Computed values

Crystal & Case & Method & Remark & Energy of the crystal that it was cut from relative to the bulk wurtzite (P63mc) phase [meV per cation] \\
\hline
free-standing rock-salt (Fm-3m) GaN(100) slab with 8 cation layers & 2×2 cell, with 2 H2O taken up on each face per 36 Å² cell & LDA on r2SCAN+rVV10 geometries & not checked against measurements & 872.5 \\
free-standing rock-salt (Fm-3m) AlN(100) slab with 8 cation layers & 2×2 cell, with 2 HF taken up on each face per 32 Å² cell & r2SCAN on r2SCAN+rVV10 geometries & not checked against measurements & 331.0 \\